Simulation summary

Within r²SCAN-L, neutral antisite Ge on the Se sublattice (Ge_Se) (3-fold site) in Pd4GeSe8 in I-4m2 (26 atoms/cell) is found to have a density of states within about 0.4 eV of the Fermi energy of 0.483 states/eV per atom. Within MVS, neutral antisite Mg on the Rh sublattice (Mg_Rh) in Ga4Rh2Mg in P42/mnm (28 atoms/cell) is found to have a density of states within about 0.4 eV of the Fermi energy of 0.327 states/eV per atom. Within HSE06, a Br dopant on a Te site (Br_Te) (6-fold site) in Nb3Te4 in P63/m (1 of 16 replaced) is found to have a density of states within about 0.4 eV of the Fermi energy of 0.277 states/eV per atom. Within PBEsol, neutral antisite Zr on the Cr sublattice (Zr_Cr) in CrTi3ZrC5 in R3m (40 atoms/cell) is found to have a density of states within about 0.4 eV of the Fermi energy of 0.282 states/eV per atom, a spin polarization near EF of -1.67 %, a total magnetization of the cell of 1.268 μ_B and a maximum site-projected spin moment of 0.367 μ_B. Ba substituting for La in LaNiO2 in P4/mmm (1 in 8) was studied in PBEsol, where its density of states within about 0.4 eV of the Fermi energy equals 0.302 states/eV per atom and its spin polarization near EF equals -10.69 %. Within HSE06, neutral antisite Au on the Ru sublattice (Au_Ru) (site 2 of 3) in Ga6AuRu5 in Immm (24 atoms/cell) is found to have a density of states within about 0.4 eV of the Fermi energy of 0.171 states/eV per atom. An Au dopant on a Pd site (Au_Pd) in PdIr2W in P-6m2 (biaxial ε∥ = +0.75% on (0001), 25% Au) was studied in LDA, where its density of states within about 0.4 eV of the Fermi energy equals 0.627 states/eV per atom. Mn2CoNi9 in P4/mmm was studied in r2SCAN, where its density of states within about 0.4 eV of the Fermi energy equals 0.724 states/eV per atom, its spin polarization near EF equals -56.62 % and its maximum site-projected spin moment equals 3.645 μ_B. Within SG4, a Hf dopant on a Zr site (Hf_Zr) in ZrSc3Ge2C2 in P3m1 (1 of 4 replaced) is found to have a density of states within about 0.4 eV of the Fermi energy of 0.298 states/eV per atom. Within HSE06, a neutral missing Mg atom (v_Mg) in BiIn5Mg2 in Pbam (32 atoms/cell) is found to have a density of states within about 0.4 eV of the Fermi energy of 0.397 states/eV per atom. Within optPBE-vdW, NiCoFe2Pd in P4mm is found to have a density of states within about 0.4 eV of the Fermi energy of 1.032 states/eV per atom, a spin polarization near EF of -59.24 % and a maximum site-projected spin moment of 2.850 μ_B. Within rev-vdW-DF2, HfNbTa6C4 in Cm is found to have a density of states within about 0.4 eV of the Fermi energy of 0.429 states/eV per atom. Within r²SCAN-L, a neutral N vacancy (next to 3 Nb and 3 Ta) in Ta3Nb2N5 in P-6m2 (40-atom cell) is found to have a density of states within about 0.4 eV of the Fermi energy of 0.184 states/eV per atom. Within r²SCAN+SOC, TiHfSi in P31m is found to have a density of states within about 0.4 eV of the Fermi energy of 0.576 states/eV per atom. Ta3CaBa4O12 in Im-3m was studied in HSE12s, where its density of states within about 0.4 eV of the Fermi energy equals 0.231 states/eV per atom, its isotropic shear modulus μ (Hill approximation) equals 84.68 GPa, its Young's modulus E in the Hill approximation equals 216.3 GPa, its C11 equals 294.3 GPa, its C12 equals 95.39 GPa and its C44 equals 76.05 GPa. Within r²SCAN+rVV10, a neutral missing Nb atom (v_Nb) (site 3 of 5) in PtFeNb14 in P4/mmm (32 atoms/cell) is found to have a density of states within about 0.4 eV of the Fermi energy of 0.789 states/eV per atom. Mo16Nb2C9 in C2 (dopant pair: middle) was studied in HSE06, where its density of states within about 0.4 eV of the Fermi energy equals 0.462 states/eV per atom. A Ni dopant on a Pt site (Ni_Pt) (4-fold site) in AlPt3Ca2Si4 in C222 (1 of 9 replaced) was studied in HSE06, where its density of states within about 0.4 eV of the Fermi energy equals 0.294 states/eV per atom. Neutral antisite Mg on the Ge sublattice (Mg_Ge) (site 1 of 3) in Pd3MgSr2Ge4 in P-4m2 (30 atoms/cell) was studied in HSE06, where its density of states within about 0.4 eV of the Fermi energy equals 0.380 states/eV per atom. Within PBEsol, Co substituting for Ni (5-fold site) in ScNi2Ge3 in Fmmm (1 in 8) (remark: doubtful: it relaxed to a cell whose proportions differ from the given one's by over 8%) is found to have a density of states within about 0.4 eV of the Fermi energy of 0.544 states/eV per atom. A neutral H interstitial in W3MoC2 in P2/m (36-atom cell) was studied in r²SCAN+SOC, where its density of states within about 0.4 eV of the Fermi energy equals 0.481 states/eV per atom. A Mg dopant on an Al site (Mg_Al) in cubic titanium trialuminide (1 of 24 replaced) was studied in HSE06, where its density of states within about 0.4 eV of the Fermi energy equals 0.431 states/eV per atom. C15 NbCr2 in Fd-3m was studied in r²SCAN+rVV10, where its density of states within about 0.4 eV of the Fermi energy equals 1.033 states/eV per atom. NbScSi in P4/nmm was studied in HSE03, where its density of states within about 0.4 eV of the Fermi energy equals 0.663 states/eV per atom. A Zn dopant on an Al site (Zn_Al) (12-fold site) in Al3Co3Ti2 in P4mm (1 of 12 replaced) was studied in r²SCAN+SOC, where its density of states within about 0.4 eV of the Fermi energy equals 0.583 states/eV per atom. A neutral interstitial O atom (O_i) in Sc2TeS in P63/mmc (32 atoms/cell) was studied in HSE12s, where its density of states within about 0.4 eV of the Fermi energy equals 0.330 states/eV per atom. Within HSE06, Zn substituting for Ga in YPt6Ga in P4/mmm (1 in 4) is found to have a density of states within about 0.4 eV of the Fermi energy of 0.509 states/eV per atom. Within PBEsol, CoTiSi in P-62m is found to have a density of states within about 0.4 eV of the Fermi energy of 0.713 states/eV per atom. Fe2CeP2 in I4/mmm was studied in mBEEF, where its density of states within about 0.4 eV of the Fermi energy equals 0.923 states/eV per atom. Within HSE12s, A15 AuTa3 is found to have a density of states within about 0.4 eV of the Fermi energy of 0.922 states/eV per atom. The neutral S self-interstitial (S_i) in cobalt arsenide sulfide in Pmn21 (24 atoms/cell) was studied in r2SCAN, where its density of states within about 0.4 eV of the Fermi energy equals 0.324 states/eV per atom, its spin polarization near EF equals 8.95 %, its total magnetization of the cell equals 1.593 μ_B and its maximum site-projected spin moment equals 0.864 μ_B. Al8ZrB18 in R-3m (pair in the far arrangement) was studied in PBEsol, where its density of states within about 0.4 eV of the Fermi energy equals 0.130 states/eV per atom.